Simulation summary

At the r²SCAN+rVV10 with HSE06 band edges level, Mo0.25W0.75Te2 on WSe2 (remark: this method failed a lab check: barrier for holes) shows a hole barrier from the lower sheet into the upper of -0.382 eV.